We ran HSE on tetragonal tin monophosphide (r2SCAN structure) and found that its average carrier speed at the Fermi level is 15.3 ×10⁵ m/s. We ran HSE on BaIrGe₃ [I4mm, #107] (r2SCAN structure) and found that its average carrier speed at the Fermi level is 7.44 ×10⁵ m/s. When L10 silver antimony telluride (r2SCAN structure) is calculated with LAK (remark: without dispersion, so weakly bound layers or chains may lie too far apart; the lattice has imaginary phonons at 295 K in one or more functionals), the average carrier speed at the Fermi level is 8.36 ×10⁵ m/s. We ran LAK on Lu₃Ru₂Ge₃ [Cmcm, #63] (r2SCAN structure, axes a < b < c) and found that its average carrier speed at the Fermi level is 3.71 ×10⁵ m/s. We ran HSE on monoclinic tantalum trisulfide (r2SCAN structure, axes b < a < c) (remark: without dispersion, so weakly bound layers or chains may lie too far apart) and found that its average carrier speed at the Fermi level is 6.75 ×10⁵ m/s. We ran LAK on NaAuGe [Imm2, #44] (r2SCAN structure, axes a < b < c) and found that its average carrier speed at the Fermi level is 8.54 ×10⁵ m/s. When Zr5CdPb3 [P63/mcm] (r2SCAN structure) is calculated with r²SCAN + spin-orbit coupling, the average carrier speed at the Fermi level is 3.05 ×10⁵ m/s. When AuSb2 [Pa-3] (r2SCAN structure) is calculated with r²SCAN, the average carrier speed at the Fermi level is 8.04 ×10⁵ m/s. When Y3AlC [Pm-3m] (r2SCAN structure) is calculated with GGA-PBEsol (remark: its Fermi surface is small, so slight doping could change this greatly), the average carrier speed at the Fermi level is 1.79 ×10⁵ m/s. When ScCu₄In [F4̄3m, #216] (r2SCAN structure) is calculated with HSE, the average carrier speed at the Fermi level is 4.78 ×10⁵ m/s. When Lu₂Cu₂In [P4/mbm, #127] (r2SCAN structure) is calculated with r²SCAN, the average carrier speed at the Fermi level is 5.13 ×10⁵ m/s. When HfCo₂Si₂ [I4/mmm, #139] (r2SCAN structure) is calculated with GGA-PBEsol, the average carrier speed at the Fermi level is 4.90 ×10⁵ m/s. We ran HSE on YZnSn [P63/mmc] (r2SCAN structure) and found that its average carrier speed at the Fermi level is 6.21 ×10⁵ m/s. When monoclinic Ni₄B₃ (r2SCAN structure, axes b < a < c) is calculated with LAK, the average carrier speed at the Fermi level is 2.98 ×10⁵ m/s. When HfNi₄P₂ [P4₂/mnm, #136] (r2SCAN structure) is calculated with r²SCAN, the average carrier speed at the Fermi level is 2.87 ×10⁵ m/s. When Sr₂Pd₂Al [Fdd2, #43] (r2SCAN structure, axes c < a < b) is calculated with r²SCAN, the average carrier speed at the Fermi level is 3.70 ×10⁵ m/s.